DFT results

Al(100) slab, initially bare, with Br surface coverage of 6.3 atoms per square nanometre, cell area 1.27 nm² / r²SCAN+rVV10 (remark: a rebuilt layer, which a real surface needn't reach; from a provisional projection) / ⟨ICOHP⟩ of intact Al–Al back bonds, before modification, surface Al sites taking up 1 added Br -2.02 eV / mean ICOHP of remaining aluminum–aluminum back bonds after the modification at surface Al attached to 1 added Br -1.67 eV